Compound; Case; Method; Remark; Enthalpy with the P4/mmm phase taken as zero [meV/atom]
cabriite (Pd2CuSn); under 4 GPa; HSE; doubtful: it includes the strain energy of another functional's geometry; 41.16